Computed values

At the DFT (r2SCAN) level, titanium trialuminide (TiAl3) (C2/m) shows a lattice constant a of 9.540 Å, a lattice constant b of 2.852 Å, a lattice constant c of 9.605 Å, a density of 3.297 g/cm³, a mean distance to the nearest neighbour of 2.765 Å and a β of the conventional cell of 96.68 °. Experimentally, TiAl3 (I4/mmm) has a density of 3.4 g/cm³.
According to DFT (r2SCAN), In2AlAsSb2 (I-4m2) has a calculated band gap of 0.51 eV.
At the DFT-PBE level, hexagonal BaVSe3 (+2% biaxial strain in the (0001) plane, other dimensions held) shows a density of states within about 0.2 eV of the Fermi level of 0.794 states/eV per atom, a spin polarisation near the Fermi level of 73.96 %, an energy relative to the unstrained cell of 5.301 meV/atom and a mean in-plane stress, positive in tension of 1.672 GPa.
At the DFT-PBEsol level, Ag5PS4Cl2 (Amm2) shows a formation energy of -0.30 eV/atom.
At the DFT-PBE level, InVCSn (P3m1) (remark: doubtful) shows a formation energy of 0.70 eV/atom.
At the DFT-PBEsol level, YZn3 (Fm-3m) (at 3 GPa) shows a calculated band gap of 0.00 eV.
At the hybrid DFT (HSE06) level, HfWO4 (P2_1) (+4.5% shear strain between [100] and [010]) (remark: doubtful: the step to a band edge, which was taken from another method's bands, may not hold here) shows a calculated smallest direct gap of 0.337 eV.
According to DFT (r2SCAN), K2RuMoO6 (P4/mmm) has a formation energy of -1.83 eV/atom.